Compound & Symmetry & System & Functional & Remark & Result \\
\hline
Ca₂InZn₂ & No. 127 & - & r2SCAN meta-GGA & - & lattice constant a 7.660 angstrom; unit-cell edge length c 4.142 angstrom \\
Cl₅Cs₂NbO & No. 107 & neutral Cs vacancy, 36-atom cell & r²SCAN+D3(BJ) & - & total magnetic moment per cell 1 μB; largest atomic spin magnetic moment 0.221 μB \\
Ag₂AuCu₅ & No. 65 & - & r2SCAN meta-GGA & doubtful & lattice constant a 7.414 angstrom; b lattice parameter 7.718 angstrom; unit-cell edge length c 3.850 angstrom \\
Bi₂CaIn₂(0001) & No. 194 & 9.2 Å film & r2SCAN meta-GGA & - & surface energy 0.62 J/m^2 \\
Cu₂MoSe₄ & No. 121 & 2D sheet, 4 layers & DFT-LDA & - & electron effective mass m* 0.85 m₀ \\
BiCu₄Sn₃ & No. 25 & - & SG4 & - & formation enthalpy -0.05 eV per atom \\
Au₄Ba₃ & No. 148 & - & r2SCAN meta-GGA & - & lattice constant a 15.01 angstrom; unit-cell edge length c 6.606 angstrom \\
Cr2Se2ClI & Pmm2 & S substituting for I, 1 in 4 & rSCAN & - & total magnetic moment per cell 23 μB; largest atomic spin magnetic moment 3.132 μB \\
B₄Ga₄P₅Sb₂Te & No. 1 & close pair & DFT-LDA & - & calculated ε(lowest unoccupied) − ε(highest occupied) 0.000 eV \\
AgSbSn(110) & No. 216 & 4.8 Å film & r2SCAN meta-GGA & - & surface energy 0.40 J/m^2 \\
Cu₃MgO₄ & No. 221 & - & r2SCAN meta-GGA & - & formation enthalpy -1.24 eV per atom \\
L12 Fe₃Pt & - & substitutional Ti on the Pt site, 1 in 8 & DFT-LDA & doubtful & electronic density of states near the Fermi level (within about 0.4 eV) 1.341 states/eV per atom; DOS spin polarization near E_F -33.44 %; total magnetic moment per cell 61.43 μB; largest atomic spin magnetic moment 2.480 μB \\
MgO₂Sn(100) & No. 40 & 14.5 Å film & r²SCAN+rVV10 & - & E_vac − E_VBM 4.61 eV \\
Nb₃Te & No. 223 & substitutional I on the Te site, 1 in 8 & r²SCAN+SOC & - & electronic density of states near the Fermi level (within about 0.4 eV) 0.517 states/eV per atom \\
Co₂Sc₃Si₃ & No. 63 & substitutional Sb on the Si site (next to 3 Co, 5 Sc and 1 Si), 1 in 18 & HSE06 hybrid DFT & - & electronic density of states near the Fermi level (within about 0.4 eV) 0.370 states/eV per atom \\
GeLaORh(101) & No. 129 & 11.1 Å film & r2SCAN meta-GGA & - & electronic density of states near the Fermi level (within about 0.2 eV) 0.195 states/eV per atom \\